First-principles data

Formula & System & Theory & CBM depth below vacuum [eV] \\
\hline
MgZnO$_2$ & film, in (11-20) orientation,, ~8 Å thick ({110} of the parent cubic lattice) & PBEsol & 3.6 \\